* Pnma YFeO3(110) on R-3c Al2O3(01-12): r2SCAN+rVV10 W_sep 2.14 J/m², shortest distance across the interface 1.78 Å, dipole potential step across the interface -0.690 eV
* Al contact on GaP (100): r2SCAN areal energy density of the interface 0.339 J/m²
* (102) Cd₂AsBr surface (space group I-42d): r2SCAN+rVV10 specific surface energy 0.44 J/m²
* CuTi on amorphous HfO2: r2SCAN with HSE06 band edges (remark: a learned potential made the glass; doubtful) Schottky barrier to the valence band 4.17 eV
* Sb₂Te₃ (0001) on SrGeTeO₆ (11-22): r2SCAN+rVV10 W_sep 0.303 J/m², shortest distance across the interface 3.04 Å, dipole potential step across the interface -0.507 eV
* SrCaSi (100) on top of Al₄CO₄ (110): r2SCAN+rVV10 with HSE06 band edges valence-band edge of SrCaSi above that of Al₄CO₄ 3.06 eV, conduction-band edge of SrCaSi above that of Al₄CO₄ -1.31 eV
* PtCoO₂ (0001) on TaC (100), lattice match 2: r2SCAN+rVV10 W_sep 4.59 J/m², shortest distance across the interface 2.14 Å, work function difference (PtCoO₂ minus TaC) 1.78 eV
* Al (111) on Ni₃Ge (111): r2SCAN+rVV10 W_sep 3.33 J/m², shortest distance across the interface 2.35 Å, work function difference (Al minus Ni₃Ge) -0.876 eV